Simulation summary

r2SCAN+rVV10 predicts that C20H40Ag2N2O6S8 (No. 2) has an Ag 4d orbital occupancy per atom of 9.9, an occupied Ag 4d band center relative to the valence band maximum of -2.72 eV, a C 2p orbital occupancy per atom of 3.0, an occupied C 2p band center relative to the valence band maximum of -5.71 eV, an O 2p orbital occupancy per atom of 4.5 and an occupied O 2p band center relative to the valence band maximum of -3.59 eV.